Relaxed structures from a DFT study of these cases:
- an O vacancy with 2 N in place of 2 O beside it near the interface of orthorhombic Hf0.5Zr0.5O2(100) on amorphous Al2O3
- an O vacancy near the interface of orthorhombic Hf0.5Zr0.5O2(100) on amorphous Al2O3

They can include metastable forms and reference structures, such as a clean host or a free molecule. Learned potentials proposed many of the starting structures, and made any amorphous part.

A periodic cell (Al54Hf25N2O178Zr25, charge +1, net moment 1 μB), relaxed in r2SCAN:
284
Lattice="11.3069 0 0 0.0483 11.343 0 0 0 24.4208" pbc="T T T"
O 6.186 1.59 0.042
O 3.635 8.176 0.112
O 7.549 8.686 0.125
O 4.496 10.776 0.08
O 1.404 3.389 0.15
O 4.704 4.474 0.201
O 8.631 6.114 0.16
O 10.094 10.076 0.39
O 9.041 2.18 0.542
O 11.142 6.449 0.507
O 1.82 10.978 0.531
Zr 6.434 11.085 0.891
Zr 4.141 6.375 1.038
Zr 1.907 1.629 1.125
Zr 8.855 4.237 1.124
Zr 11.101 8.312 1.234
Hf 5.532 3.028 1.43
Hf 1.076 5.053 1.393
Hf 3.256 9.728 1.447
Hf 9.879 0.606 1.548
Hf 7.549 7.204 1.505
O 3.784 1.815 1.793
O 8.161 10.94 1.968
O 10.642 4.062 2.071
O 1.542 8.61 2.079
O 5.91 6.18 2.231
O 9.432 7.914 2.422
O 0.408 1.132 2.496
O 7.289 3.412 2.526
O 2.78 5.64 2.519
O 5.086 10.206 2.46
O 6.06 1.212 2.68
O 3.849 7.997 2.742
O 1.62 3.392 2.773
O 8.351 5.663 2.799
O 10.566 10.258 2.874
O 0.359 6.42 3.099
O 7.082 8.529 3.117
O 2.637 10.941 3.118
O 9.381 1.756 3.225
O 4.857 3.935 3.199
Zr 4.337 0.643 3.698
Zr 8.78 9.661 3.7
Zr 11.125 2.898 3.764
Zr 2.095 7.433 3.785
Zr 6.563 5.132 3.852
Hf 7.539 1.84 4.047
Hf 3.054 4.087 4.094
Hf 9.863 6.374 4.061
Hf 5.308 8.656 4.079
Hf 0.797 10.895 4.088
O 3.153 2.025 4.619
O 7.696 11.119 4.636
O 9.974 4.343 4.655
O 5.417 6.614 4.71
O 0.935 8.863 4.673
O 0.123 1.276 5.117
O 2.389 5.824 5.137
O 9.19 8.096 5.098
O 4.662 10.39 5.116
O 6.911 3.526 5.164
O 5.772 1.306 5.365
O 1.278 3.561 5.402
O 8.061 5.838 5.399
O 3.533 8.125 5.41
O 10.336 10.371 5.446
O 8.815 2.032 5.826
O 4.321 4.302 5.839
O 11.102 6.572 5.824
O 6.598 8.856 5.821
O 2.066 11.087 5.835
Zr 1.906 1.791 6.385
Zr 8.717 4.084 6.391
Zr 4.2 6.365 6.415
Zr 10.967 8.632 6.405
Zr 6.469 10.907 6.381
Hf 9.938 0.616 6.709
Hf 5.461 2.877 6.719
Hf 0.944 5.154 6.712
Hf 7.733 7.428 6.719
Hf 3.222 9.702 6.738
O 3.74 1.748 7.294
O 10.544 4.019 7.289
O 6.048 6.271 7.278
O 1.495 8.586 7.337
O 8.271 10.841 7.337
O 0.4 1.118 7.713
O 7.215 3.42 7.747
O 2.694 5.672 7.749
O 9.487 7.946 7.78
O 4.998 10.216 7.796
O 6.095 1.167 8.047
O 8.409 5.682 8.034
O 1.555 3.405 8.054
O 3.859 7.961 8.06
O 10.597 10.206 8.067
O 9.346 1.783 8.482
O 4.854 3.999 8.495
O 0.344 6.293 8.49
O 7.128 8.544 8.482
O 2.626 10.831 8.492
Zr 4.309 0.635 9.039
Zr 11.035 2.901 9.034
Zr 6.613 5.123 9.006
Zr 2.058 7.422 9.04
Zr 8.796 9.73 9.094
Hf 3.035 4.011 9.336
Hf 0.773 10.871 9.293
Hf 7.559 1.841 9.404
Hf 9.858 6.367 9.369
Hf 5.339 8.642 9.393
O 3.079 2.005 9.925
O 5.439 6.577 9.869
O 9.937 4.341 9.969
O 0.903 8.86 9.991
O 7.661 11.185 10.016
O 0.143 1.252 10.253
O 2.425 5.747 10.307
O 7.014 3.569 10.35
O 9.258 8.093 10.427
O 4.663 10.368 10.455
O 5.647 1.365 10.735
O 8.032 5.859 10.666
O 3.516 8.082 10.737
O 10.215 10.461 10.715
O 1.238 3.589 10.795
O 6.719 8.931 11.068
O 2.012 11.031 11.132
O 8.829 1.997 11.211
O 4.352 4.215 11.192
O 11.152 6.626 11.221
Zr 1.712 1.676 11.546
Zr 4.177 6.214 11.509
Zr 8.63 4.076 11.72
Zr 10.969 8.728 11.7
Zr 6.406 10.899 11.735
Hf 7.795 7.407 11.912
Hf 0.943 5.202 12.033
Hf 3.219 9.7 11.989
Hf 9.806 0.532 12.29
Hf 5.292 2.729 12.256
O 5.76 7.015 12.484
O 10.465 4.274 12.625
O 3.35 1.947 12.711
O 1.522 8.566 12.841
O 2.618 6.144 12.853
O 8.263 10.603 12.881
O 0.189 1.629 12.965
O 6.991 3.583 12.991
O 4.989 9.992 13.075
O 10.991 10.299 13.167
O 6.157 1.021 13.251
O 8.2 5.979 13.34
N 9.422 8.048 13.255
O 1.378 3.895 13.82
O 2.66 10.633 13.797
O 9.226 2.234 13.881
Al 10.855 3.071 13.905
Al 2.845 2.859 14.14
O 4.393 3.681 14.136
Al 5.506 7.569 14.127
Al 2.145 7.27 14.211
Al 1.088 9.968 14.23
O 3.843 8.143 14.345
O 0.408 6.366 14.406
Al 8.445 9.395 14.372
Al 7.746 2.989 14.465
Al 4.022 10.016 14.753
Al 6.458 0.437 14.889
O 5.732 5.966 14.863
Al 10.301 7.413 14.861
N 7.018 8.188 14.947
Al 7.595 6.13 15.101
Al 4.39 4.989 15.272
Al 0.996 4.948 15.436
O 2.735 5.717 15.434
O 1.356 8.475 15.386
O 7.863 10.745 15.425
O 10.793 3.941 15.533
O 7.96 4.358 15.547
O 10.011 9.113 15.538
O 6.882 1.969 15.588
O 2.311 2.22 15.582
O 0.758 11.045 15.676
O 5.06 11.221 15.652
O 9.216 6.541 15.956
O 3.284 9.838 16.396
Al 1.672 0.966 16.499
Al 9.377 4.2 16.628
Al 11.077 9.989 16.677
Al 6.594 8.209 16.812
O 4.49 4.82 17.021
Al 2.216 8.631 16.986
Al 8.37 10.412 17.084
O 9.136 2.464 17.191
O 6.876 6.447 17.238
Al 7.397 2.077 17.257
O 1.17 5.181 17.281
Al 4.374 10.915 17.346
Al 2.946 5.61 17.52
O 9.951 11.033 17.538
O 8.136 8.728 17.555
O 5.47 9.287 17.636
O 3.092 7.34 17.736
O 7.418 0.393 17.835
O 2.838 0.566 17.771
O 0.579 1.522 17.764
Al 8.754 6.913 17.848
Al 6.043 4.909 17.884
O 0.781 9.205 17.899
Al 10.212 1.385 18.099
O 6.505 3.24 18.088
O 9.05 5.085 18.118
O 10.469 7.125 18.402
Al 0.321 5.808 18.72
O 5.088 0.059 18.938
Al 1.74 1.068 19.164
O 3.152 5.32 19.322
Al 0.153 8.33 19.392
Al 5.065 9.259 19.391
Al 6.995 0.037 19.509
O 5.925 5.035 19.637
O 1.322 6.982 19.566
O 8.029 6.861 19.72
O 3.273 9.211 19.716
O 10.167 2.054 19.754
O 1.707 2.8 19.783
Al 3.147 7.245 19.762
O 5.043 7.525 19.79
O 10.911 4.68 19.867
Al 9.092 5.085 20.019
O 0.613 11.208 20.001
O 8.723 0.103 20.226
O 4.482 2.8 20.191
Al 3.084 3.846 20.248
O 9.921 8.917 20.18
O 6.752 1.589 20.329
Al 6.287 3.39 20.306
O 8.143 3.651 20.336
Al 6.349 6.536 20.346
O 6.477 9.91 20.29
Al 4.577 1.037 20.366
Al 0.096 3.109 20.427
O 2.884 0.525 20.455
Al 8.578 1.918 20.671
Al 2.15 10.237 20.717
Al 10.311 10.621 20.679
O 0.924 8.943 21.005
Al 8.961 7.717 21.152
O 9.334 5.997 21.581
O 3.123 7.154 21.8
O 5.089 0.258 21.919
O 2.54 4.268 21.936
O 0.208 2.695 22.134
O 6.459 6.281 22.071
O 7.788 8.721 22.053
Al 6.399 10.227 22.054
O 6.162 3.547 22.177
O 8.699 2.057 22.437
O 0.503 6.363 22.435
Al 0.318 8.124 22.43
O 2.862 10.087 22.388
O 10.364 10.568 22.431
Al 2.163 5.894 22.617
O 5.354 8.881 22.584
Al 3.654 8.544 22.798
Al 1.8 2.95 22.903
O 9.907 7.99 22.914
Al 3.716 0.142 23.054
Al 6.637 7.772 23.135
Al 7.173 2.507 23.27
Al 10.088 6 23.299
O 2.759 1.575 23.363
Al 10.171 2.452 23.445
Al 6.046 4.985 23.355
Al 8.887 9.589 23.414
O 7.46 10.859 23.378
O 10.058 4.22 23.769
Al 0.282 10.677 23.834
O 0.852 8.935 23.86
O 11.164 1.089 24.249
O 5.932 6.668 24.33
O 7.121 3.94 24.385
O 2.427 5.825 24.358

A periodic cell (Al54Hf25N2O178Zr25, charge +1, net moment 1 μB), relaxed in r2SCAN:
284
Lattice="11.3069 0 0 0.0483 11.343 0 0 0 24.4208" pbc="T T T"
O 6.205 1.594 0.096
O 7.112 3.97 0.072
O 3.63 8.192 0.11
O 7.521 8.706 0.107
O 4.493 10.778 0.087
O 1.406 3.412 0.176
O 4.695 4.486 0.215
O 8.627 6.128 0.158
O 10.083 10.094 0.377
O 8.947 2.177 0.46
O 11.133 6.456 0.514
O 1.809 10.994 0.527
Zr 6.423 11.098 0.937
Zr 4.146 6.393 1.046
Zr 1.915 1.648 1.144
Zr 8.87 4.269 1.149
Zr 11.1 8.33 1.221
Hf 1.082 5.074 1.416
Hf 9.87 0.629 1.539
Hf 5.545 3.048 1.455
Hf 7.545 7.227 1.495
Hf 3.25 9.742 1.454
O 3.792 1.825 1.806
O 8.17 10.954 1.96
O 10.656 4.037 2.063
O 1.546 8.607 2.062
O 5.926 6.181 2.226
O 9.44 7.934 2.409
O 0.408 1.148 2.495
O 2.798 5.649 2.528
O 5.084 10.224 2.468
O 7.31 3.422 2.567
O 6.069 1.222 2.7
O 3.86 8.011 2.733
O 1.633 3.404 2.786
O 8.369 5.685 2.79
O 10.572 10.288 2.854
O 0.373 6.413 3.097
O 7.089 8.552 3.1
O 2.64 10.956 3.116
O 9.387 1.777 3.202
O 4.875 3.946 3.216
Zr 4.346 0.659 3.713
Zr 8.796 9.676 3.695
Zr 11.143 2.905 3.777
Zr 2.109 7.445 3.783
Zr 6.586 5.145 3.858
Hf 7.554 1.862 4.066
Hf 3.07 4.1 4.106
Hf 9.879 6.39 4.063
Hf 5.321 8.674 4.08
Hf 0.801 10.913 4.09
O 3.169 2.037 4.627
O 0.939 8.876 4.643
O 7.711 11.134 4.62
O 9.995 4.356 4.655
O 5.437 6.633 4.699
O 0.141 1.292 5.13
O 2.408 5.841 5.13
O 9.209 8.113 5.078
O 4.68 10.409 5.121
O 6.931 3.549 5.19
O 5.794 1.325 5.364
O 1.3 3.569 5.405
O 8.083 5.853 5.379
O 3.545 8.148 5.392
O 10.36 10.389 5.434
O 8.842 2.043 5.823
O 4.339 4.313 5.843
O 11.126 6.586 5.81
O 6.618 8.874 5.8
O 2.081 11.097 5.837
Zr 1.94 1.802 6.402
Zr 8.744 4.103 6.4
Zr 4.218 6.388 6.405
Zr 10.998 8.651 6.394
Zr 6.501 10.925 6.376
Hf 9.976 0.632 6.72
Hf 5.486 2.894 6.73
Hf 0.972 5.167 6.709
Hf 7.757 7.445 6.694
Hf 3.254 9.723 6.741
O 3.78 1.731 7.294
O 10.579 4.026 7.305
O 6.067 6.292 7.266
O 1.529 8.614 7.307
O 8.308 10.838 7.301
O 0.444 1.128 7.742
O 2.733 5.679 7.72
O 9.51 7.963 7.733
O 7.247 3.437 7.766
O 5.044 10.226 7.802
O 6.141 1.181 8.028
O 1.612 3.409 8.044
O 8.442 5.686 7.983
O 3.903 7.981 8.031
O 10.626 10.222 8.054
O 9.387 1.808 8.472
O 4.892 4.013 8.495
O 0.393 6.311 8.457
O 7.149 8.536 8.458
O 2.672 10.822 8.518
Zr 4.384 0.608 9.037
Zr 11.098 2.892 9.033
Zr 6.61 5.191 9.003
Zr 2.106 7.432 9.019
Zr 8.81 9.747 9.08
Hf 3.086 4.045 9.343
Hf 9.891 6.401 9.304
Hf 0.807 10.801 9.317
Hf 7.584 1.914 9.389
Hf 5.375 8.624 9.408
O 3.196 2.009 9.923
O 5.401 6.586 9.899
O 0.9 8.81 9.95
O 7.726 11.246 9.949
O 10.086 4.4 10.01
O 2.467 5.77 10.248
O 0.155 1.203 10.313
O 9.301 8.116 10.341
O 6.996 3.636 10.364
O 8.085 5.91 10.526
O 4.733 10.36 10.507
O 5.728 1.395 10.715
O 1.297 3.513 10.706
O 3.509 8.1 10.703
O 10.308 10.434 10.695
O 6.847 8.981 11.017
O 8.889 2.113 11.136
O 11.064 6.629 11.22
O 2.081 10.941 11.204
O 4.355 4.281 11.264
Zr 1.885 1.595 11.498
Zr 4.061 6.299 11.635
Zr 8.604 4.208 11.665
Zr 10.948 8.721 11.709
Zr 6.532 10.943 11.701
Hf 0.754 5.06 11.894
Hf 7.892 7.434 11.854
Hf 10.021 0.743 12.073
Hf 3.374 9.611 12.109
Hf 5.326 2.752 12.25
O 5.933 7.015 12.418
O 10.415 4.155 12.694
O 2.284 6.004 12.713
O 8.433 10.928 12.678
O 3.405 1.963 12.757
O 1.404 8.621 12.845
O 0.417 1.669 12.919
O 7.102 3.398 12.994
O 8.195 5.749 13.112
O 6.086 0.964 13.232
N 9.33 8.217 13.165
O 5.197 9.88 13.154
O 10.918 10.413 13.326
O 3.723 7.731 13.496
O 9.469 1.98 13.886
O 1.353 3.915 13.873
O 2.851 10.483 13.903
Al 10.984 2.995 13.96
Al 5.409 7.586 13.968
Al 9.229 9.904 13.994
O 4.392 3.756 14.137
Al 2.011 7.185 14.081
Al 2.846 2.896 14.164
Al 1.188 9.934 14.257
Al 7.958 2.706 14.352
O 0.243 6.416 14.513
Al 10.054 7.413 14.73
Al 6.498 0.278 14.81
Al 7.653 5.654 14.789
O 5.858 5.996 14.805
Al 4.268 10.028 14.946
O 7.912 10.462 15.175
Al 4.404 5.075 15.252
O 2.734 5.8 15.337
O 1.613 8.445 15.338
O 8.145 4.097 15.437
Al 0.953 4.988 15.423
N 5.576 8.633 15.422
O 7.119 1.735 15.482
O 10.17 9.068 15.499
O 2.291 2.189 15.576
O 10.83 3.854 15.608
O 8.799 6.654 15.729
O 0.837 11 15.694
O 5.089 0.014 15.789
Al 1.653 0.967 16.541
O 3.362 9.881 16.494
Al 9.412 3.926 16.706
Al 11.136 9.958 16.684
Al 8.33 10.254 16.912
O 4.422 4.842 16.993
Al 2.297 8.632 16.974
Al 6.239 8.16 17.103
Al 7.372 1.937 17.184
O 1.185 5.221 17.248
O 9.115 2.284 17.34
O 6.668 6.434 17.45
O 7.946 8.625 17.421
O 9.891 10.883 17.469
Al 4.402 10.997 17.477
Al 2.927 5.637 17.553
O 7.35 0.224 17.694
Al 8.606 6.869 17.699
O 2.815 0.606 17.831
O 0.485 1.403 17.804
O 6.487 3.215 17.812
O 3.159 7.357 17.782
Al 5.949 4.832 17.918
O 0.846 9.186 17.891
O 9.069 5.077 17.991
O 5.381 9.409 17.971
O 10.379 7.177 18.25
Al 10.129 1.153 18.306
Al 0.228 5.856 18.607
O 5.119 0.344 18.96
Al 1.686 1.088 19.183
Al 0.098 8.333 19.334
Al 6.938 0.096 19.417
O 3.149 5.343 19.35
O 1.257 6.984 19.499
O 5.889 4.909 19.679
O 8.023 6.792 19.719
Al 5.039 9.199 19.654
O 10.239 2.141 19.82
O 1.723 2.844 19.768
O 10.888 4.753 19.813
Al 3.096 7.235 19.801
O 8.851 0.195 19.937
O 5.037 7.461 19.885
O 3.263 9.188 19.866
Al 9.08 5.134 19.987
O 0.564 11.195 19.997
O 9.868 8.901 20.151
O 6.858 1.619 20.332
O 4.491 2.827 20.349
O 8.141 3.707 20.319
Al 3.096 3.874 20.281
Al 6.347 6.43 20.345
Al 4.492 1.073 20.426
Al 0.132 3.218 20.435
O 6.453 10.039 20.353
O 2.815 0.532 20.489
Al 6.307 3.364 20.51
Al 8.634 1.988 20.635
Al 10.284 10.594 20.662
Al 2.089 10.242 20.751
O 0.862 8.938 20.985
Al 8.933 7.704 21.153
O 9.334 5.999 21.588
O 3.066 7.177 21.815
O 5.033 0.308 21.959
O 2.552 4.304 21.96
O 7.76 8.714 22.037
O 0.25 2.778 22.142
O 6.445 6.245 22.083
Al 6.349 10.315 22.104
O 6.272 3.501 22.308
O 8.768 2.056 22.397
O 0.484 6.36 22.445
Al 0.292 8.118 22.42
O 2.802 10.115 22.424
O 10.306 10.584 22.41
O 5.315 8.906 22.538
Al 2.144 5.911 22.65
Al 3.612 8.57 22.805
Al 1.823 2.994 22.935
O 9.886 8.001 22.913
Al 3.671 0.158 23.098
Al 6.601 7.784 23.105
Al 10.074 6.008 23.304
O 2.752 1.607 23.397
Al 7.347 2.479 23.438
Al 10.206 2.478 23.413
Al 6.065 4.974 23.408
Al 8.86 9.595 23.408
O 7.457 10.891 23.381
O 10.042 4.229 23.781
O 0.831 8.951 23.837
Al 0.259 10.693 23.822
O 11.149 1.113 24.243
O 5.925 6.693 24.33
O 2.419 5.848 24.381

A periodic cell (Al54Hf25N2O178Zr25, charge +1, net moment 1 μB), relaxed in r2SCAN:
284
Lattice="11.3069 0 0 0.0483 11.343 0 0 0 24.4208" pbc="T T T"
O 6.203 1.591 0.1
O 7.108 3.968 0.074
O 3.626 8.19 0.112
O 7.511 8.708 0.113
O 4.491 10.775 0.092
O 1.4 3.413 0.175
O 4.691 4.483 0.219
O 8.622 6.127 0.158
O 10.08 10.094 0.38
O 8.947 2.175 0.464
O 11.129 6.454 0.517
O 1.809 10.993 0.529
Zr 6.421 11.095 0.942
Zr 4.143 6.39 1.049
Zr 1.912 1.649 1.145
Zr 8.868 4.267 1.15
Zr 11.097 8.329 1.223
Hf 1.078 5.072 1.418
Hf 9.868 0.626 1.542
Hf 5.542 3.044 1.457
Hf 7.542 7.224 1.496
Hf 3.247 9.739 1.458
O 3.788 1.82 1.809
O 8.169 10.951 1.965
O 10.654 4.033 2.066
O 1.543 8.603 2.064
O 5.925 6.174 2.226
O 9.438 7.93 2.409
O 0.408 1.143 2.498
O 2.796 5.643 2.529
O 5.082 10.219 2.473
O 7.309 3.417 2.568
O 6.067 1.218 2.702
O 3.859 8.005 2.734
O 1.632 3.397 2.786
O 8.368 5.681 2.79
O 10.57 10.283 2.858
O 0.372 6.408 3.099
O 7.087 8.547 3.102
O 2.638 10.947 3.123
O 9.386 1.772 3.206
O 4.874 3.94 3.219
Zr 4.345 0.652 3.717
Zr 8.794 9.669 3.697
Zr 11.144 2.897 3.779
Zr 2.108 7.439 3.784
Zr 6.586 5.138 3.859
Hf 7.553 1.855 4.067
Hf 3.069 4.093 4.107
Hf 9.878 6.384 4.064
Hf 5.319 8.668 4.082
Hf 0.799 10.906 4.094
O 3.169 2.03 4.631
O 0.938 8.869 4.646
O 7.711 11.127 4.624
O 9.996 4.35 4.658
O 5.435 6.628 4.698
O 0.142 1.285 5.134
O 2.408 5.834 5.13
O 9.209 8.106 5.078
O 4.679 10.403 5.128
O 6.931 3.541 5.189
O 5.793 1.317 5.366
O 1.3 3.562 5.406
O 8.084 5.844 5.375
O 3.544 8.143 5.393
O 10.36 10.381 5.439
O 8.843 2.033 5.825
O 4.338 4.304 5.843
O 11.127 6.579 5.812
O 6.617 8.867 5.8
O 2.08 11.089 5.844
Zr 1.94 1.795 6.406
Zr 8.747 4.094 6.399
Zr 4.218 6.381 6.404
Zr 10.999 8.643 6.398
Zr 6.502 10.917 6.378
Hf 9.976 0.623 6.726
Hf 5.485 2.886 6.73
Hf 0.974 5.16 6.71
Hf 7.758 7.436 6.69
Hf 3.256 9.716 6.746
O 3.78 1.718 7.302
O 10.582 4.018 7.309
O 6.069 6.279 7.258
O 1.53 8.609 7.312
O 8.307 10.829 7.306
O 0.446 1.117 7.746
O 2.734 5.671 7.719
O 9.51 7.954 7.731
O 7.248 3.427 7.761
O 5.047 10.216 7.814
O 6.142 1.171 8.029
O 1.616 3.398 8.046
O 8.446 5.675 7.978
O 3.905 7.972 8.028
O 10.624 10.212 8.062
O 7.147 8.52 8.45
O 9.391 1.803 8.472
O 4.894 4 8.494
O 0.398 6.304 8.458
O 2.676 10.811 8.53
Zr 4.388 0.6 9.043
Zr 11.103 2.881 9.037
Zr 6.611 5.183 8.997
Zr 2.111 7.422 9.02
Zr 8.803 9.731 9.085
Hf 3.091 4.033 9.347
Hf 9.895 6.389 9.299
Hf 0.808 10.79 9.323
Hf 7.586 1.911 9.385
Hf 5.376 8.61 9.408
O 3.204 1.998 9.938
O 5.396 6.574 9.886
O 10.099 4.393 10.017
O 0.904 8.802 9.955
O 7.734 11.246 9.952
O 2.474 5.758 10.247
O 0.16 1.192 10.321
O 9.314 8.104 10.334
O 7.008 3.632 10.353
O 8.092 5.898 10.515
O 4.738 10.348 10.534
O 5.74 1.389 10.715
O 1.303 3.5 10.708
O 3.509 8.088 10.696
O 10.305 10.426 10.704
O 6.886 8.982 10.984
O 8.898 2.106 11.134
O 11.065 6.624 11.222
O 2.085 10.929 11.224
O 4.362 4.266 11.26
Zr 1.887 1.584 11.51
Zr 4.064 6.284 11.644
Zr 8.602 4.195 11.662
Zr 10.949 8.715 11.711
Zr 6.553 10.925 11.691
Hf 7.902 7.418 11.84
Hf 0.747 5.049 11.889
Hf 10.027 0.742 12.078
Hf 3.378 9.58 12.113
Hf 5.31 2.733 12.255
O 5.941 7.026 12.377
O 10.411 4.151 12.697
O 2.273 5.995 12.708
O 8.432 10.939 12.691
O 3.392 1.982 12.779
O 1.408 8.629 12.844
O 0.415 1.673 12.925
O 7.098 3.349 12.982
O 8.185 5.732 13.101
O 6.003 0.894 13.23
N 9.321 8.217 13.166
O 5.271 9.712 13.169
O 10.92 10.412 13.33
O 3.712 7.718 13.453
O 9.469 1.983 13.9
O 1.342 3.926 13.888
Al 5.427 7.785 13.862
O 2.887 10.469 13.912
Al 10.981 2.999 13.969
Al 9.228 9.904 14
O 4.389 3.805 14.131
Al 2.013 7.182 14.078
Al 2.85 2.933 14.181
Al 1.197 9.941 14.257
Al 7.959 2.713 14.362
O 0.238 6.435 14.52
Al 10.046 7.418 14.734
Al 6.48 0.257 14.809
Al 7.623 5.684 14.778
O 5.859 6.084 14.762
Al 4.217 10.001 15.035
Al 4.421 5.158 15.218
O 7.902 10.454 15.178
O 2.723 5.826 15.332
O 1.643 8.456 15.334
O 8.112 4.115 15.434
Al 0.939 5.004 15.425
O 7.097 1.727 15.464
N 5.505 8.601 15.467
O 10.173 9.073 15.498
O 2.291 2.194 15.575
O 10.811 3.873 15.611
O 8.792 6.659 15.727
O 0.84 11.01 15.692
O 5.139 11.32 15.815
Al 1.658 0.977 16.55
O 3.305 9.929 16.564
Al 9.387 3.942 16.7
Al 11.124 9.98 16.681
Al 8.309 10.255 16.918
O 4.428 4.876 16.962
Al 2.274 8.635 16.992
Al 6.21 8.155 17.126
Al 7.353 1.937 17.17
O 1.182 5.23 17.246
O 9.096 2.292 17.325
O 7.925 8.627 17.424
Al 2.928 5.646 17.538
O 6.663 6.434 17.457
O 9.872 10.895 17.462
Al 4.389 11.016 17.519
O 7.334 0.23 17.699
Al 8.591 6.872 17.697
O 0.473 1.398 17.805
O 6.465 3.208 17.807
O 3.151 7.366 17.787
O 2.822 0.664 17.852
Al 5.939 4.83 17.91
O 0.817 9.189 17.892
O 9.047 5.08 17.994
O 5.37 9.423 17.992
Al 10.112 1.167 18.297
O 10.366 7.173 18.256
Al 0.225 5.859 18.607
O 5.114 0.356 18.986
Al 1.674 1.1 19.194
O 3.143 5.345 19.338
Al 0.081 8.334 19.337
Al 6.931 0.104 19.427
O 1.25 6.991 19.499
O 5.88 4.908 19.674
O 8.012 6.797 19.724
Al 5.033 9.203 19.673
O 10.226 2.151 19.812
O 1.71 2.854 19.771
O 10.878 4.759 19.811
Al 3.089 7.237 19.799
O 8.843 0.202 19.939
O 5.03 7.462 19.887
O 3.256 9.194 19.876
Al 9.07 5.141 19.985
O 0.557 11.2 20.004
O 9.855 8.906 20.153
O 6.853 1.626 20.344
O 8.133 3.715 20.323
Al 3.086 3.881 20.278
Al 6.338 6.427 20.344
Al 4.477 1.083 20.445
O 4.48 2.835 20.36
Al 0.119 3.225 20.437
O 6.45 10.045 20.364
O 2.802 0.54 20.504
Al 6.299 3.369 20.514
Al 8.627 1.996 20.637
Al 10.275 10.599 20.665
Al 2.078 10.247 20.758
O 0.85 8.941 20.986
Al 8.923 7.706 21.155
O 9.328 6.002 21.589
O 3.058 7.177 21.815
O 5.024 0.311 21.972
O 2.543 4.307 21.96
O 7.753 8.713 22.044
O 0.242 2.777 22.142
O 6.433 6.244 22.084
Al 6.341 10.32 22.113
O 6.266 3.502 22.312
O 8.763 2.059 22.4
O 0.477 6.361 22.447
Al 0.284 8.119 22.422
O 2.792 10.115 22.431
O 10.299 10.585 22.414
O 5.306 8.907 22.537
Al 2.137 5.913 22.652
Al 3.603 8.569 22.807
Al 1.816 2.994 22.934
O 9.88 8.002 22.918
Al 3.66 0.156 23.108
Al 6.592 7.784 23.106
Al 10.068 6.008 23.305
O 2.746 1.609 23.401
Al 7.341 2.479 23.438
Al 10.202 2.477 23.416
Al 6.06 4.973 23.412
Al 8.854 9.595 23.412
O 7.454 10.892 23.386
O 10.038 4.229 23.782
O 0.826 8.95 23.839
Al 0.255 10.692 23.824
O 11.147 1.112 24.244
O 5.92 6.691 24.332
O 2.415 5.848 24.383
